Calculations on Sc(Me-amd)Cp adsorbed on Sc/Si-terminated ScSi(010) (axes c < a < b) (Me-amd: N,N'-dimethylacetamidinate) with rev-vdW-DF2 yield a nearest-neighbour Sc_ads–Si_surf distance of 2.59 Å, a shortest bond from adsorbate Sc to surface Sc of 3.27 Å, a nearest-neighbour N_ads–Sc_surf distance of 2.22 Å, a Sc–N bond distance in the adsorbate of 2.28 Å, a longest intra-adsorbate C-N bond length of 1.46 Å and a longest intra-adsorbate Sc-C bond length of 2.47 Å.